Simulation summary

r2SCAN run on amorphous InGaZnO4 of low density (4.75 g/cm³), O atom (bonded to 1 In and 2 Ga at 1.81 to 2.13 Å), defect-free, quenched sample 7 (remark: such values missed their lab check; a learned potential made the glass) finished: ¹⁷O NMR quadrupolar coupling parameter C_Q = 4.77 MHz, electric-field-gradient (EFG) asymmetry η = 0.62